First-principles data

Compound & Symmetry & Theory & avg. distance from Ni to its 6 NNs [Å] \\
\hline
NiAuSn8Sb10 & Cmmm & r²SCAN & 2.859 \\